Tl3La2Cl15 [R32] / r²SCAN+rVV10 / formation energy per atom: -1.57 eV/atom
LuYO2I2 [No. 99] / PBEsol, at the excited state's structure / Ce³⁺ 5d-to-CB energy separation ΔE: 0.52 eV